When NaHfTe2 [R-3m] is calculated with DFT-r2SCAN, the density ρ is 6.87 g cm⁻³, the energy relative to competing phases is 9 meV per atom and the N(E_F) is 0.50 per eV per atom.
When lutetium oxychloride [P4/nmm] is calculated with DFT-PBE, the mean atomic volume is 19.7 Å3/atom.
When Li2CdSiS4 [I-4] is calculated with DFT-HSE06, the mean atomic volume is 20.9 Å3/atom.
When NaScW2O8 [C2/c] is calculated with DFT-r2SCAN, the calculated bandgap energy is 3.68 eV.